First-principles data

bismuth cluster (n = 2) on a bare MgO(100) substrate (lowest-energy geometry found, no chemical reaction with the support) was studied in rev-vdW-DF2 (remark: the same calculation in r2SCAN+rVV10 missed its lab check), where its E_b/n relative to isolated adatoms (positive = attractive) equals 1.22 eV, its detachment energy of one atom to an isolated adatom equals 2.44 eV and its cluster binding energy per atom with respect to atoms in vacuum (> 0 if bound) equals 1.74 eV.